DFT results

aqueous [Al(C₆H₈N₃O₂)(H₂O)₃]²⁺ ion, octahedral, singlet, ligand bound by 1 amine N, 1 carboxyl O and 1 ring N, protonated at ring N; ligand, in any protonation state: L-histidinate by B3LYP-D4/C-PCM with no outer waters -> highest normal-mode frequency (harmonic) 3800 cm⁻¹
aqueous [In(HO2)(OH)(H2O)4]⁺, octahedral, singlet, ligand bound by 1 O, protonated at O; ligand, in any protonation state: peroxide by B3LYP-D4/C-PCM with no outer waters -> highest normal-mode frequency (harmonic) 3812 cm⁻¹
[Ag(C₂H₃O₂)(H₂O)₂](aq), distorted T-shaped, singlet, ligand bound by 1 carboxyl O; ligand, in any protonation state: acetate by B3LYP-D4/C-PCM with no outer waters -> highest normal-mode frequency (harmonic) 3843 cm⁻¹
aqueous [SnF3(OH)3]²⁻, octahedral, singlet by B3LYP-D4/C-PCM with no outer waters -> highest normal-mode frequency (harmonic) 3803 cm⁻¹
aqueous [SiF(OH)3], tetrahedral, singlet by B3LYP-D4/C-PCM with no outer waters -> highest normal-mode frequency (harmonic) 3800 cm⁻¹
aqueous [Hg(NH₃)₄]²⁺ ion, tetrahedral configuration, multiplicity 1 by B3LYP-D4/C-PCM with no outer waters -> highest normal-mode frequency (harmonic) 3577 cm⁻¹
aqueous [Cr(H2O)6]²⁺, octahedral, quintet by B3LYP-D4/C-PCM with no outer waters -> highest normal-mode frequency (harmonic) 3839 cm⁻¹
aqueous species LaF₃(OH)(H₂O)₃⁻, distorted capped trigonal prismatic, singlet by B3LYP-D4/C-PCM with no outer waters -> highest normal-mode frequency (harmonic) 3832 cm⁻¹
[Fe(C₂O₄)(OH)(H₂O)₃](aq), octahedral, sextet, ligand bound by 2 carboxyl O; ligand, in any protonation state: oxalate by B3LYP-D4/C-PCM with no outer waters -> highest normal-mode frequency (harmonic) 3816 cm⁻¹
aqueous [Ga(C4H5O6)(H2O)5]²⁺, octahedral, singlet, ligand bound by 1 carboxyl O, protonated at alcohol O ×2 and carboxyl O; ligand, in any protonation state: L-tartrate by B3LYP-D4/C-PCM with no outer waters -> highest normal-mode frequency (harmonic) 3792 cm⁻¹
aqueous [WO(H2PO4)2(OH)2(H2O)], distorted octahedral, singlet, ligand bound by 2 phosphoryl O, protonated at phosphoryl O ×4; ligand, in any protonation state: phosphate by B3LYP-D4/C-PCM with no outer waters -> highest normal-mode frequency (harmonic) 3777 cm⁻¹
aqueous [VF(H₂O)₅]²⁺ ion, S = 1 state in an octahedral environment by B3LYP-D4/C-PCM with no outer waters -> highest normal-mode frequency (harmonic) 3806 cm⁻¹
monocation [Fe(NH₃)(OH)(H₂O)₃]⁺ in water solution, trigonal bipyramidal, quintet by B3LYP-D4/C-PCM with no outer waters -> highest normal-mode frequency (harmonic) 3836 cm⁻¹
aqueous species Au(C₃H₃O₄)(OH)⁻, linear, singlet, ligand bound by 1 carboxyl O, protonated at carboxyl O; ligand, in any protonation state: malonate by B3LYP-D4/C-PCM with no outer waters -> highest normal-mode frequency (harmonic) 3784 cm⁻¹
aqueous [Bi(NO₃)(H₂O)₇]²⁺ ion, square antiprismatic, singlet, ligand bound by 1 O; ligand, in any protonation state: nitrate by B3LYP-D4/C-PCM with no outer waters -> highest normal-mode frequency (harmonic) 3816 cm⁻¹
monocation [Zn(C₂H₃O₃)(H₂O)₄]⁺ in water solution, octahedral, singlet, ligand bound by 1 alcohol OH and 1 carboxyl O, protonated at coordinated alcohol O; ligand, in any protonation state: glycolate by B3LYP-D4/C-PCM with no outer waters -> highest normal-mode frequency (harmonic) 3828 cm⁻¹
aqueous species WO₂(HPO₄)(OH)(H₂O)₂⁻, distorted octahedral, singlet, ligand bound by 1 phosphoryl O, protonated at phosphoryl O; ligand, in any protonation state: phosphate by B3LYP-D4/C-PCM with no outer waters -> highest normal-mode frequency (harmonic) 3798 cm⁻¹
aqueous species SnF₅(H₂O)⁻, octahedral, spin multiplicity 1 by B3LYP-D4/C-PCM with no outer waters -> highest normal-mode frequency (harmonic) 3780 cm⁻¹
[Ag(OH)(H₂O)](aq), linearly coordinated, singlet spin state by B3LYP-D4/C-PCM with no outer waters -> highest normal-mode frequency (harmonic) 3814 cm⁻¹
aqueous [Fe(CH₃O₃S)(H₂O)₅]²⁺ ion, octahedral, sextet, ligand bound by 1 sulfuryl O; ligand, in any protonation state: methanesulfonate by B3LYP-D4/C-PCM with no outer waters -> highest normal-mode frequency (harmonic) 3799 cm⁻¹
aqueous species CeF₃(OH)⁻, tetrahedral, doublet by B3LYP-D4/C-PCM with no outer waters -> highest normal-mode frequency (harmonic) 3813 cm⁻¹
C₇H₆O₃ in an aqueous medium, singlet, protonated at carboxyl O and phenolic O; ligand, in any protonation state: salicylate by B3LYP-D4/C-PCM with no outer waters -> highest normal-mode frequency (harmonic) 3703 cm⁻¹
aqueous [Ce(C₂O₄)(H₂O)₆]²⁺ ion, square antiprismatic, singlet, ligand bound by 2 carboxyl O; ligand, in any protonation state: oxalate by B3LYP-D4/C-PCM with no outer waters -> highest normal-mode frequency (harmonic) 3817 cm⁻¹
aqueous [VO3F]²⁻, tetrahedral, singlet by B3LYP-D4/C-PCM with no outer waters -> highest normal-mode frequency (harmonic) 901 cm⁻¹
[Mn(OH)₄]²⁻(aq), tetrahedral, sextet by B3LYP-D4/C-PCM with no outer waters -> highest normal-mode frequency (harmonic) 3813 cm⁻¹
[Ru(HO₂)(OH)₃(H₂O)₂](aq), octahedral, triplet, ligand bound by 1 O, protonated at O; ligand, in any protonation state: peroxide by B3LYP-D4/C-PCM with no outer waters -> highest normal-mode frequency (harmonic) 3796 cm⁻¹
aqueous [Au(NH3)2(H2O)2]³⁺, square planar, singlet by B3LYP-D4/C-PCM with no outer waters -> highest normal-mode frequency (harmonic) 3714 cm⁻¹
aqueous [Pd(OH)(H2O)3]⁺, square planar, singlet by B3LYP-D4/C-PCM with no outer waters -> highest normal-mode frequency (harmonic) 3789 cm⁻¹
aqueous species Hf(C₂H₄NO₂)(OH)₄⁻, distorted octahedral, singlet, ligand bound by 1 amine N and 1 carboxyl O; ligand, in any protonation state: glycinate by B3LYP-D4/C-PCM with no outer waters -> highest normal-mode frequency (harmonic) 3860 cm⁻¹
aqueous [Co(NH3)3(H2O)3]²⁺, octahedral, quartet by B3LYP-D4/C-PCM with no outer waters -> highest normal-mode frequency (harmonic) 3833 cm⁻¹
[RuF₂(OH)₃(H₂O)]²⁻(aq), doublet state, octahedral geometry by B3LYP-D4/C-PCM with no outer waters -> highest normal-mode frequency (harmonic) 3808 cm⁻¹
[Hf(NH₂O)(OH)₃(H₂O)₂](aq), distorted pentagonal bipyramidal, singlet, ligand bound by 1 O on N and 1 amine N; ligand, in any protonation state: hydroxylamine by B3LYP-D4/C-PCM with no outer waters -> highest normal-mode frequency (harmonic) 3853 cm⁻¹